Calculated properties

At the LDA level, neutral H at an interstitial site in Hf3PdNiAuAl3 in P3 (27-atom supercell, referenced to the pure elements) (remark: doubtful: it includes the strain energy of another functional's geometry) shows an E_form of -0.5 eV.

According to PBEsol, neutral vanadium on the Ga site in Heusler VRu2Ga (32-atom supercell, referenced to the pure elements) has an E_form of 0.5 eV.

According to r2SCAN, a neutral U monovacancy in UIrSn in P-62m (27-atom supercell, referenced to the pure elements) (remark: doubtful: it includes the strain energy of another functional's geometry) has an E_form of 2.1 eV.

At the r2SCAN+SOC level, neutral H at an interstitial site in Hf3P in Cmcm (in the hafnium-rich limit, using a cell of 24 atoms) (remark: doubtful: it includes the strain energy of another functional's geometry) shows an E_form of -0.5 eV.

At the PBEsol level, a neutral In vacancy in TiPt6In in P4/mmm (32-atom cell, from the pure elements) shows an E_form of 2.7 eV.

At the TM level, a neutral Ta vacancy (14-fold site) in Ta4V3 in P6/mmm (28-atom cell, V-rich) (remark: doubtful: it includes the strain energy of another functional's geometry) shows an E_form of 3.5 eV.

According to r2SCAN, a neutral B monovacancy (next to 4 P) in Al3B3P4As2 in P3m1 (48-atom supercell, referenced to the pure elements) (remark: doubtful) has an E_form of 2.3 eV.

At the MACE-MPA-0 (machine-learned potential) level, a neutral Ti monovacancy (site 2 of 5) in Ti12ZnGa3 in P4/mmm (32-atom supercell, referenced to the pure elements) shows an E_form of 1.9 eV.

According to PBEsol, a neutral Te vacancy in Sc5Ga2Te in Fmmm (32-atom cell, from the pure elements) has an E_form of 4.2 eV.

At the r2SCAN level, a neutral Al-on-Mo antisite (site 1 of 3) in Mo4AgCuAl10 in Pmmm (32-atom cell, from the pure elements) shows an E_form of 2.1 eV.

According to LDA, a neutral Sn monovacancy (site 1 of 2) in SnSi5 in P3m1 (in the tin-rich limit, using a cell of 36 atoms) (remark: doubtful: it includes the strain energy of another functional's geometry) has an E_form of 1.6 eV.

According to HSE06, a neutral H interstitial in MnCr2GeS6 in R3 (30-atom cell, from the pure elements) (remark: doubtful: it includes the strain energy of another functional's geometry) has an E_form of 0.6 eV.

According to PBEsol, a neutral Co vacancy in Mn2CoSi in I4/mmm (32-atom cell, from the pure elements) (remark: doubtful) has an E_form of 1.1 eV.

At the r2SCAN level, neutral He at an interstitial site in TaPd5Al in P4/mmm (28-atom supercell, referenced to the pure elements) shows an E_form of 2.1 eV.

At the PBEsol level, a neutral Ca monovacancy (next to 12 Ca) in Ca4La in R-3m (in the calcium-rich limit, using a cell of 35 atoms) shows an E_form of 1.1 eV.

At the HSE06 level, a neutral K monovacancy (site 1 of 2) in K3Nb2BiO9 in P-3m1 (30-atom supercell, referenced to the pure elements) (remark: doubtful: it includes the strain energy of another functional's geometry) shows an E_form of 5.4 eV.

At the r2SCAN+SOC level, neutral In on the Sb site (site 1 of 4) in In4GaPSb4 in Cm (30-atom supercell, referenced to the pure elements) (remark: doubtful: it includes the strain energy of another functional's geometry) shows an E_form of 1.5 eV.

At the HSE06 level, a neutral H interstitial in AuCu7Sn8 in P2/m (32-atom cell, from the pure elements) (remark: doubtful: it includes the strain energy of another functional's geometry) shows an E_form of 0.9 eV.

At the PET-OMat-S (machine-learned potential) level, neutral W on the Mo site (6-fold site) in W5Mo5Ge6 in P1 (32-atom supercell, referenced to the pure elements) shows an E_form of 0.4 eV.

According to MS0, a neutral Se monovacancy (next to 3 Mn) in LiZrMn2Se6 in P-3m1 (30-atom supercell, referenced to the pure elements) (remark: doubtful: it includes the strain energy of another functional's geometry) has an E_form of 0.9 eV.

According to r2SCAN+rVV10, a neutral Ir monovacancy in LiIrF6 in R-3 (32-atom supercell, referenced to the pure elements) has an E_form of 14.0 eV.

According to PBEsol, neutral Sn on the Cu site (site 5 of 5) in AuCu5Sn3Bi3 in P3m1 (36-atom supercell, referenced to the pure elements) has an E_form of 0.7 eV.

According to PET-OMat-S (machine-learned potential), a neutral Ru monovacancy (8-fold site) in Ru3Ir2Cu2Al3 in P-1 (30-atom supercell, referenced to the pure elements) has an E_form of 0.7 eV.

According to PET-OMat-S (machine-learned potential), neutral Au on the Ag site (next to 4 Ag, 6 Au and 2 Sn) in Au5Ag6Sn in Immm (36-atom supercell, referenced to the pure elements) has an E_form of 0.0 eV.